First-principles data

Crystal & Symmetry & System & Method & Result \\
\hline
tetragonal Hf₃Te₂ & I4/mmm & spin-restricted & r²SCAN+rVV10 & density 10.59 g/cm³; cohesive energy 5.74 eV/atom; states at Fermi level 0.374 per eV per atom \\
hexagonal Hf₈Hg₃B₄Bi₅ & P-6m2 & - & r²SCAN+rVV10 & density 12.03 g/cm³; cohesive energy 5.14 eV/atom; states at Fermi level 0.33 per eV per atom \\
(CH4)(S8) & P4/n & - & r²SCAN+rVV10 & density 1.85 g/cm³; energy above competing phases 4 meV/atom; cohesive energy 3.30 eV/atom \\
triclinic AlTi₃O₈ & P-1 & spin-restricted & r²SCAN+U & density 3.62 g/cm³ \\